Simulation summary

## In-Ga-Zn oxide (amorphous, 3:1:1 metal atomic ratio), O atom (bonded to 1 In and 2 Ga at 1.80 to 2.11 Å), defect-free quenched configuration #3
HSE06 on r²SCAN geometries results
remark: such values missed their lab check; a learned potential made the glass
¹⁷O quadrupole coupling constant (C_Q): 4.20 MHz

## gaseous GaMe(hfac)⁺, singlet, cation of: (hexafluoroacetylacetonato)(methyl)gallium
ωB97X-D3(BJ) results
Hirshfeld charge of the gallium atom: 0.80 e
total Hirshfeld charge of the methyl group: 0.08 e
Hirshfeld charge on the hexafluoroacetylacetonato ligand: 0.13 e

## interstitial O₂ in a-InGaZnO with In:Ga:Zn = 1:1:2, void-adjacent site where it sits as triplet O₂ in charge state 0, neither O bonded to a metal, EF at the CBM, relative to O₂ gas
DFT-HSE06 results
remark: a learned potential made the glass; not checked against measurements, and a related check on crystals missed; without dispersion; one site in one model
formation energy at charge 0: 0.52 eV
formation energy at charge -1: -0.46 eV
formation energy at charge -2: -0.64 eV

## MeOH adsorbed on β-Si3N4(0001) with 6.0 OH and 6.0 NH per nm², non-dissociative adsorption, θ = 0.67 nm⁻²
r²SCAN+rVV10 results
remark: the surface is metastable, as it has a lower form
energy cost of deforming the surface to its adsorbed geometry: 0.33 eV
E(adsorbate in adsorbed geometry) − E(relaxed free adsorbate): 0.02 eV
adsorbate-surface interaction energy E_int at the adsorbed geometry: -1.06 eV
ΔEc,nl on adsorption (nonlocal dispersion term): -0.14 eV
change in zero-point energy upon adsorption: 0.07 eV
maximum harmonic frequency of the adsorbate: 3480 1/cm

## Al2O3 in R-3c, corundum-type structure, in uniaxial strain normal to (11-20), lateral lattice held
DFT-PBEsol results
remark: not checked against measurements; in r2SCAN an instability sets in before the peak
ideal strength under uniaxial strain (first maximum of the true stress): 40.1 GPa
engineering strain corresponding to the ideal tensile strength: 15 %

## F solute at the (11-21)[1-100] symmetrical tilt grain boundary in hcp Ru, one impurity atom per 0.84 nm²
RPBE results
remark: only its sign in r2SCAN was checked against measurements
Rice-Wang change in cleavage work per impurity atom (negative when embrittling), impurity left in place on cleavage: -4.39 eV

## diamond cubic Si in Fd-3m, Se on Si's site next to interstitial H, net spin 0 μB at charge +1 and 1 μB at charge 0
r²SCAN + one-dimensional multiphonon theory with HSE06 coupling results
remark: depends on the cell's size; near or past the s-wave limit, so it only shows fast capture; such values missed their lab check badly, and real capture can be far faster
electron capture cross-section σn at room temperature via direct multiphonon emission, defect charge q = +1 before capture: 9e-14 cm²

## amorphous SiO₂ with 4.1 OH/nm², reaction MoOF4 → MoOF3* + F* at a full inhibitor layer of bis(dimethylamino)dimethylsilane (bound by SiMe2(NMe2)2 + H* → SiC4H12N* + C2H7N; 2.1 per nm²), less one molecule per cell,, 1.45 nm² periodic slab, gas held at 10 Pa
transition-state theory on rev-vdW-DF2//r²SCAN+rVV10 results
remark: not checked against measurements; one patch of a glass that a learned potential made; the product can fall back, so it assumes a further step that takes 1 s; the reference layer relaxed to a lower form; the slab has a lower form; with estimated vibrations
log10(r_net / s⁻¹) per site at 250 °C, competing reactions neglected: -12.6
log10(r_net / s⁻¹) per site at 400 °C, competing reactions neglected: -10.0
log10(r_net / s⁻¹) per site at 550 °C, competing reactions neglected: -9.9